At the HSE06@PBE level, a nanosheet of 2H-CdI2 (P-3m1) (1 ML) shows an electron affinity χ of 3.56 eV.